Simulation summary

| Crystal | Space group | Theory | Result |
|---|---|---|---|
| orthorhombic LaNi | Pnma | r2SCAN | reflectance at 450 nm 57 %; reflectance at 550 nm 57 %; reflectance at 633 nm 59 %; reflectance at 650 nm 59 % |
| orthorhombic Rh6Ga5Ge | Cmmm | r2SCAN | interband part of Im ε(ω) at a photon energy of 3 eV 13; interband part of Im ε(ω) at a photon energy of 5 eV 5.2 |
| orthorhombic MnCO3 | Pnma | r²SCAN+U | average QTAIM atomic volume of Mn 10.1 Å3; average QTAIM atomic volume of C 2.9 Å3; average QTAIM atomic volume of O 13.4 Å3 |
| tetragonal Hf11Ga10 | I4/mmm | r2SCAN | DOS at EF with SOC 0.47 per eV per atom |
| trigonal Ba6PdCu | P-31c | r2SCAN | modulus of rigidity (G) 6.5 GPa; Young's modulus (Y) 16.5 GPa; Poisson's ratio 0.27; ρ 3.98 g cm⁻³; bulk modulus 12.2 GPa; AU 0.33 |
| tetragonal Ba2Au3Ga4Ge | P-4m2 | r2SCAN | 5p orbital population per Ba atom (occupied states) 6.0; centre of gravity of the occupied Ba 5p states with respect to the Fermi energy -13.46 eV; 5d orbital population per Au atom (occupied states) 9.6; centre of gravity of the occupied Au 5d states with respect to the Fermi energy -4.89 eV; 4s orbital population per Ga atom (occupied states) 1.4; centre of gravity of the occupied Ga 4s states with respect to the Fermi energy -6.01 eV |
| orthorhombic Ce3NiS6 | Cmc21 | r2SCAN | maximum spin moment within an atomic sphere 1.39 μB; min E(other magnetic orders) − min E(altermagnetic orders) -3.9 meV per magnetic atom |
| Mg2HgF6 | P-31m | r²SCAN+SOC | SOC-corrected r2SCAN band gap 3.49 eV |